r2SCAN+rVV10 shifted to the HSE06 gap gives NbOCl₂ (#12) a refractive index at long wavelengths of 2.32, an electronic permittivity of 5.36, a refractive index at 589 nm of 2.47, a birefringence at long wavelengths of 0.470, a birefringence at 589 nm of 0.687 and an onset of direct absorption at 1 per μm of 2.00 eV.
r2SCAN+rVV10 shifted to the HSE06 gap gives ZrSe₃ (#11) a refractive index at long wavelengths of 3.09, an electronic permittivity of 9.57, a refractive index at 589 nm of 3.77, a birefringence at long wavelengths of 0.598, a birefringence at 589 nm of 0.862 and an onset of direct absorption at 1 per μm of 1.64 eV.
r2SCAN shifted to the HSE06 gap predicts that Rb2AgF3 (C2/c) has a refractive index at long wavelengths of 1.52, an electronic permittivity of 2.30, a refractive index at 589 nm of 1.53, a birefringence at long wavelengths of 0.025, a birefringence at 589 nm of 0.030 and a Abbe number of 48.
r2SCAN shifted to the HSE06 gap gives CuAuGa₂S₄ (#82) a refractive index at long wavelengths of 2.68, an electronic permittivity of 7.16, a refractive index at 589 nm of 2.93, a birefringence at long wavelengths of 0.035, a birefringence at 589 nm of 0.113 and an onset of direct absorption at 1 per μm of 1.75 eV.